Relaxed structures from a DFT study of the aqueous equilibrium [Ga(H2O)6]³⁺ + C6H15NO3 ⇌ [Ga(C6H15NO3)(H2O)5]³⁺ + H2O; ligand, in any protonation state: triethanolamine

They can include metastable forms and fragments. Learned potentials proposed many of the starting structures.

A dissolved species (6 C, 1 Ga, 25 H, 1 N and 8 O atoms, charge +3, singlet), relaxed in B3LYP-D4 in a continuum of water:
41
pbc="F F F"
Ga -0.176 -2.145 -0.888
N 0.043 1.536 0.707
C -0.219 2.586 -0.351
C -1.088 2.116 -1.508
O -0.41 1.232 -2.419
C -1.214 1.149 1.453
C -1.444 -0.349 1.487
O -1.469 -0.901 0.159
C 1.164 1.967 1.617
C 1.66 0.86 2.53
O 2.17 -0.266 1.814
H 0.759 2.915 -0.725
H -0.704 3.43 0.158
H -1.418 3.011 -2.054
H -1.985 1.587 -1.161
H -2.061 1.647 0.967
H -1.145 1.539 2.476
H -0.657 -0.882 2.027
H -2.405 -0.548 1.981
H 1.979 2.31 0.966
H 0.8 2.818 2.209
H 0.868 0.478 3.187
H 2.445 1.292 3.17
O 1.036 -0.551 -1.189
O 1.1 -3.2 -2.099
O -1.156 -1.454 -2.56
O -1.198 -3.673 -0.696
O 0.995 -2.377 0.729
H 0.403 0.705 0.206
H -0.008 1.741 -3.14
H -2.262 -0.623 -0.33
H 2.96 -0.012 1.31
H 1.983 -0.698 -1.345
H 0.698 0.147 -1.817
H 1.044 -4.164 -1.98
H 2.046 -2.976 -2.067
H -1.14 -0.477 -2.693
H -2.082 -1.741 -2.629
H -1.942 -3.518 -0.097
H 1.387 -1.563 1.166
H 0.639 -2.95 1.427

A dissolved species (6 C, 1 Ga, 25 H, 1 N and 8 O atoms, charge +3, singlet), relaxed in B3LYP-D4 in a continuum of water:
41
pbc="F F F"
Ga 0.884 1.917 -0.424
N -0.635 -1.714 -0.141
C -2.129 -1.713 0.049
C -2.56 -1.032 1.337
O -2.56 0.397 1.229
C -0.245 -1.742 -1.599
C -0.04 -0.314 -2.082
O 0.955 0.278 -1.28
C 0.04 -2.791 0.665
C 1.489 -2.46 0.977
O 1.619 -1.337 1.853
H -2.452 -2.763 0.03
H -2.574 -1.195 -0.81
H -3.571 -1.38 1.593
H -1.894 -1.291 2.173
H 0.695 -2.299 -1.684
H -1.026 -2.276 -2.155
H 0.271 -0.357 -3.141
H -0.994 0.241 -2.042
H -0.52 -2.915 1.601
H -0.033 -3.724 0.09
H 1.949 -3.349 1.433
H 2.054 -2.211 0.07
O 2.925 2.008 -0.572
O 1.011 3.787 0.41
O -1.101 2.059 -0.201
O 1.076 1.216 1.46
O 0.77 3.024 -2.157
H -3.417 0.68 0.872
H -0.274 -0.814 0.212
H 1.278 -1.566 2.733
H 3.323 1.151 -0.805
H 3.404 2.33 0.211
H 1.583 4.421 -0.058
H 1.276 3.818 1.346
H -1.562 1.351 0.344
H -1.42 2.917 0.126
H 1.29 0.238 1.545
H 0.3 1.374 2.023
H -0.034 3.559 -2.273
H 0.846 2.475 -2.957

A dissolved species (6 C, 1 Ga, 25 H, 1 N and 8 O atoms, charge +3, singlet), relaxed in B3LYP-D4 in a continuum of water:
41
pbc="F F F"
Ga -0.143 -2.169 -0.873
N -0.042 1.605 0.715
C -0.333 2.698 -0.288
C -1.059 2.166 -1.512
O -0.24 1.266 -2.278
C -1.262 1.192 1.506
C -1.452 -0.316 1.492
O -1.393 -0.816 0.143
C 1.171 1.92 1.555
C 1.718 0.728 2.317
O 2.196 -0.303 1.432
H 0.63 3.132 -0.583
H -0.931 3.466 0.22
H -1.355 3.021 -2.134
H -1.969 1.614 -1.238
H -2.132 1.685 1.056
H -1.154 1.557 2.535
H -0.672 -0.843 2.047
H -2.427 -0.56 1.935
H 1.934 2.304 0.867
H 0.882 2.716 2.255
H 0.969 0.286 2.988
H 2.548 1.092 2.938
O 1.294 -0.758 -1.171
O 1.124 -3.36 -1.947
O -0.946 -1.341 -2.562
O -1.322 -3.589 -0.753
O 0.867 -2.551 0.834
H 0.209 0.79 0.145
H 0.256 1.761 -2.949
H -2.181 -0.558 -0.365
H 3.158 -0.388 1.511
H 1.829 -0.493 -0.388
H 0.987 0.062 -1.625
H 1.724 -2.908 -2.564
H 0.692 -4.072 -2.451
H -0.872 -0.353 -2.621
H -1.876 -1.577 -2.716
H -2.111 -3.345 -0.249
H 1.347 -1.783 1.248
H 0.335 -2.98 1.525

A dissolved species with 12 outer waters (6 C, 1 Ga, 49 H, 1 N and 20 O atoms, charge +3, singlet), relaxed in B3LYP-D4 in a continuum of water:
77
pbc="F F F"
Ga 0.609 0.322 -1.135
N -1.504 -2.763 0.428
C -2.942 -2.344 0.581
C -3.181 -1.379 1.731
O -2.658 -0.077 1.471
C -1.219 -3.304 -0.953
C -0.748 -2.173 -1.856
O 0.353 -1.548 -1.244
C -1.056 -3.701 1.513
C 0.449 -3.647 1.712
O 0.894 -2.339 2.067
H -3.524 -3.265 0.728
H -3.249 -1.881 -0.364
H -4.269 -1.317 1.887
H -2.734 -1.745 2.666
H -0.426 -4.053 -0.856
H -2.128 -3.796 -1.323
H -0.479 -2.616 -2.832
H -1.571 -1.462 -2.035
H -1.564 -3.411 2.44
H -1.383 -4.712 1.236
H 0.71 -4.371 2.5
H 0.989 -3.93 0.799
O 2.532 0.093 -1.714
O 1.095 2.298 -0.851
O -1.285 0.699 -0.692
O 1.099 0.082 0.857
O 0.124 0.737 -3.048
H -3.38 0.531 1.147
H -0.912 -1.918 0.505
H 0.501 -2.068 2.938
H 2.86 -0.829 -1.49
H 3.167 0.756 -1.347
H 0.567 2.785 -0.149
H 2.055 2.404 -0.617
H -1.681 0.283 0.116
H -1.682 1.614 -0.762
H 1.026 -0.864 1.151
H 0.501 0.584 1.483
H -0.541 1.465 -3.163
H 0.901 1.02 -3.612
O -0.597 1.321 2.498
H -0.432 1.247 3.45
H -1.41 0.79 2.304
O -1.392 2.988 -3.383
H -0.573 3.535 -3.444
H -1.886 3.14 -4.203
O -2.401 3.095 -0.845
H -2.117 3.247 -1.777
H -1.739 3.525 -0.262
O -4.403 1.638 0.427
H -4.888 2.204 1.047
H -3.785 2.239 -0.047
O -0.366 3.553 0.962
H 0.017 4.32 1.413
H -0.492 2.853 1.65
O 2.885 -2.445 -1.084
H 3.166 -2.44 -0.139
H 1.897 -2.354 -1.072
O 2.069 1.788 -4.547
H 1.925 2.676 -4.147
H 2.957 1.522 -4.262
O 3.743 2.146 -0.461
H 3.946 1.733 0.414
H 4.472 2.743 -0.686
O 3.638 -2.265 1.61
H 2.705 -2.313 1.913
H 3.854 -1.314 1.694
O 3.7 0.594 1.742
H 3.719 0.96 2.639
H 2.746 0.482 1.52
O -0.3 -1.599 4.368
H 0.254 -1.138 5.017
H -0.995 -0.96 4.139
O 1.138 3.967 -3.13
H 1.169 3.5 -2.266
H 1.459 4.866 -2.965

A dissolved species with 12 outer waters (6 C, 1 Ga, 49 H, 1 N and 20 O atoms, charge +3, singlet), relaxed in B3LYP-D4 in a continuum of water:
77
pbc="F F F"
Ga -0.003 -1.481 0.605
N -0.198 2.509 1.638
C -0.697 3.538 0.655
C -1.51 2.897 -0.46
O -0.744 1.945 -1.191
C -1.269 2.073 2.603
C -1.247 0.562 2.782
O -1.221 -0.051 1.492
C 1.083 2.964 2.29
C 1.711 1.983 3.264
O 2.159 0.779 2.636
H 0.186 4.036 0.236
H -1.29 4.277 1.209
H -1.862 3.707 -1.12
H -2.393 2.372 -0.071
H -2.234 2.377 2.182
H -1.124 2.6 3.555
H -0.37 0.219 3.337
H -2.147 0.253 3.332
H 1.78 3.183 1.471
H 0.848 3.897 2.819
H 1.026 1.734 4.087
H 2.572 2.505 3.708
O 1.532 -0.158 0.27
O 1.075 -2.874 -0.311
O -0.73 -0.727 -1.099
O -1.334 -2.791 0.992
O 1.042 -1.75 2.314
H 0.021 1.682 1.059
H 0.053 2.398 -1.588
H -2.147 -0.03 1.078
H 3.137 0.672 2.785
H 1.852 0.327 1.083
H 1.44 0.488 -0.448
H 1.916 -2.584 -0.763
H 0.587 -3.388 -1.026
H -0.797 0.27 -1.086
H -1.641 -1.073 -1.375
H -2.139 -2.343 1.293
H 1.389 -0.933 2.74
H 0.551 -2.31 2.979
O 3.12 -2.308 -1.919
H 2.537 -1.789 -2.517
H 3.81 -1.685 -1.644
O -3.621 -0.127 0.52
H -4.011 0.74 0.329
H -3.562 -0.592 -0.349
O -3.205 -0.632 -4.3
H -2.409 -0.044 -4.241
H -3.002 -1.263 -5.007
O -2.489 -4.098 -1.012
H -3.021 -4.847 -0.705
H -2.056 -3.694 -0.202
O -0.104 -4.215 -2.259
H -0.141 -3.651 -3.046
H -1.037 -4.274 -1.934
O -3.107 -1.546 -1.76
H -3.219 -1.329 -2.721
H -3.074 -2.525 -1.653
O 1.202 -0.651 -3.189
H 1.812 0.066 -2.909
H 0.591 -0.778 -2.434
O 4.777 0.537 3.085
H 5.054 -0.385 3.208
H 5.326 0.862 2.353
O -1.036 1.023 -3.976
H -1.146 1.412 -3.086
H -0.238 0.461 -3.88
O 1.347 3.23 -2.23
H 2.059 2.554 -2.325
H 1.156 3.525 -3.133
O -0.597 -3.419 3.543
H -0.242 -4.311 3.673
H -0.967 -3.408 2.623
O 3.163 1.188 -2.372
H 3.546 0.953 -1.511
H 3.92 1.264 -2.975
